Computed values

crystal, space group, case, method, DOS within ~0.4 eV of EF [states/eV per atom]
MgLaNi2As2, C2/m, -, r2SCAN, 0.448
Hf3ZrRh2, P4mm, "tantalum on the hafnium site (Ta(Hf)) (next to 5 Hf, 4 Rh and 4 Zr), 1 in every 12 substituted", r2SCAN, 0.681